Simulation summary

(O<sub>2</sub>)_i in a-InZnO (In:Zn = 1:1) by HISS (remark: a learned potential made the glass; not checked against measurements, and a related check on crystals missed) => void-adjacent-site standard deviation of the effective U 0.61 eV